{"formula": "willemite-II Si3N4", "sg": "I-43d", "case": "C substituting for N, 6.25% C", "xc": "PBE", "total spin magnetic moment of the cell [μB]": 1, "maximum site-projected spin moment [μB]": 0.222}
{"formula": "FeNi2Zn", "sg": "Pmmm", "xc": "MACE-MPA-0 (machine-learned potential)", "cell volume per atom [Å3/atom]": 11.9}
{"formula": "trigonal SnHf₃O₈", "sg": "#156", "xc": "PBE", "formation enthalpy [eV per atom]": -2.81}
{"formula": "cubic CsKAgSbCl₆", "sg": "#216", "xc": "PET-OMat-S (machine-learned potential)", "formation enthalpy [eV per atom]": -1.43}
{"formula": "delta-AuSn", "observed": "a = 4.328 Å (NiAs type), density 11.74 g/cm³ (δ, NiAs type)", "xc": "PBE", "lattice constant a [Å]": 4.414, "unit-cell parameter c [Å]": 5.659, "mass density [g/cm³]": 10.98, "average nearest-neighbour interatomic distance [Å]": 2.872, "shortest interatomic contact [Å]": 2.829}
{"formula": "ferroelectric lithium metatantalate", "observed": "bulk modulus 126.36 GPa (trigonal, 298 K, adiabatic, Hill average of single-crystal elastic constants)", "xc": "r2SCAN", "K_0 [GPa]": 134}
{"formula": "trigonal HfZr₂S₆", "sg": "#164", "xc": "r2SCAN", "lattice constant a [Å]": 4.701, "unit-cell parameter c [Å]": 9.151, "mass density [g/cm³]": 5.245, "average nearest-neighbour interatomic distance [Å]": 2.556, "shortest interatomic contact [Å]": 2.526}
{"formula": "(010)-oriented monoclinic Ga₂Al₃P₂As₃ surface", "sg": "#8", "case": "5.9 Å thick", "xc": "PBE+D3", "valence band maximum below the vacuum level [eV]": 5.36}